[r2SCAN meta-GGA] Ba2MgAu3Zn4 (space group P-4m2): density of states at the Fermi energy including spin-orbit interaction = 0.45 per eV per atom
[r2SCAN+U+rVV10] Cs3Ag2NiCl9 (space group P-3m1): electronic DOS at the Fermi energy = 0.27 per eV per atom
[r2SCAN meta-GGA] MgPtAu (space group Cm): Mg–Pt nearest-neighbor distance = 2.74 Å, Mg–Au nearest-neighbor distance = 2.78 Å, Pt–Au nearest-neighbor distance = 2.79 Å
[r2SCAN+rVV10] Cs2CaCdP2 (space group P-4m2): stiffness coefficient c11 = 57.8 GPa, stiffness coefficient c12 = 16.6 GPa, stiffness coefficient c13 = 17.4 GPa, stiffness coefficient c33 = 38.1 GPa, stiffness coefficient c44 = 12.6 GPa, stiffness coefficient c66 = 29.3 GPa
[r2SCAN+rVV10] Sr3La4Te8 (space group C2/m): La–Te nearest-neighbor distance = 3.21 Å, Sr–Te nearest-neighbor distance = 3.26 Å
[r2SCAN meta-GGA] NiZn2Si2 (space group C2/m): Ni–Si nearest-neighbor distance = 2.31 Å, Ni–Zn nearest-neighbor distance = 2.45 Å, Zn–Si nearest-neighbor distance = 2.46 Å
[r2SCAN+rVV10] Zr2TeSe2 (space group Immm): electronic DOS at the Fermi energy = 0.50 per eV per atom
[r2SCAN+rVV10] Pb2PoS (space group R-3m): average partial charge on lead by Bader partitioning = 0.84 e, average partial charge on polonium by Bader partitioning = -0.65 e, average partial charge on sulfur by Bader partitioning = -1.03 e
[r2SCAN meta-GGA] Ti5TaPt2 (space group P-4m2): zz component of the Ta electric-field-gradient tensor in its principal axis system = 31.8 ×10²¹ V/m², asymmetry parameter of the electric field gradient at Ta = 0.00, magnitude of C_Q(Ta) = 2438 MHz, highest-frequency Ta NQR line = 522 MHz
[r2SCAN meta-GGA] Sc4Pd5Zn (space group P4/mmm): wavelength of the dip in reflectivity = 410 nm, reflectance at the dip = 25 %
[r2SCAN meta-GGA] Y6Mg9Co2 (space group Pnnm): average QTAIM atomic volume of Y = 21.4 Å3, average QTAIM atomic volume of Mg = 22.9 Å3, average QTAIM atomic volume of Co = 31.9 Å3
[r2SCAN+U] Ca2TaWO6 (space group P2_1/c): theoretical minimum vertical gap between the valence and conduction bands = 2.39 eV, theoretical band gap in the presence of spin-orbit coupling = 2.19 eV
[r2SCAN meta-GGA] Ca2NiRuSn4 (space group Amm2): reflectance at 450 nm = 46 %, reflectance at 550 nm = 47 %, reflectance at 633 nm = 44 %, reflectance at 650 nm = 44 %
[r2SCAN meta-GGA] YRh3Ga2 (space group P6/mmm): G = 81.4 GPa, modulus of elasticity in tension = 209 GPa, ν = 0.29, density ρ = 8.83 g/cm3, hydrostatic bulk modulus = 160 GPa, elastic anisotropy index Aᵁ = 0.06
[r2SCAN meta-GGA] FePd6Au2 (space group C2/m): electron occupation of the 3d subshell per iron atom = 6.3, barycentre of the filled part of the Fe 3d band referenced to the Fermi energy = -4.13 eV, electron occupation of the 4d subshell per palladium atom = 9.3, barycentre of the filled part of the Pd 4d band referenced to the Fermi energy = -2.50 eV, electron occupation of the 5d subshell per gold atom = 9.7, barycentre of the filled part of the Au 5d band referenced to the Fermi energy = -4.38 eV
[r2SCAN shifted to the HSE06 gap] Zr2NiRuBi2 (space group I-42d): theoretical absorption edge offset above E_g = 0.70 eV, direct optical absorption onset E_onset at 10 μm⁻¹ = 1.70 eV, direct optical absorption coefficient α at λ = 589 nm = 30 per μm, ideal solar cell efficiency for a 0.5 μm thick absorber with direct absorption only = 13.5 %